| crystal | symmetry | system | method | calculated band-gap energy [eV] | measured |
|---|---|---|---|---|---|
| wurtzite ZnS | P63mc | started as wurtzite | hybrid DFT (HSE06) | 3.46 | band gap = 3.91 eV (2H, 2 K, gap at Gamma) |
| hexagonal BaBe3O4 | No. 190 | - | DFT (PBE) | 4.32 | - |
| monoclinic Pd4GeSi3 | No. 6 | +3.6% biaxial strain in the (001) plane | WC | 0.00 | - |
| Hf2TiS6 | - | free-standing 2D crystal, on the lattice of Hf2ZrS6 | DFT (PBEsol) | 0.70 | - |
| tetragonal Sn2CSi5 | No. 111 | - | DFT (r2SCAN) | 0.00 | - |
| bct Sn | I4/mmm | -3.6% uniaxial strain along [100] | AM05 | 0.00 | unstrained Sn (α): band gap = 0.0 eV (0 K, direct) |
| hexagonal Y166 | No. 191 | - | SCAN | 0.00 | - |
| cubic K2InCoF6 | No. 225 | - | PW91 | 0.00 | - |
| tetragonal GeSnO2 | No. 99 | on the lattice of CdSnO2 | DFT (LDA) | 1.14 | - |
| orthorhombic ZnSiN2 | Pna21 | - | HSE06@PBE | 4.66 | - |
| MgCdZn2S4 | P3m1 | -0.75% biaxial strain in the (0001) plane | WC | 1.70 | - |
| SbTaC2 | R3m | - | r²SCAN+rVV10+SOC | 0.69 | - |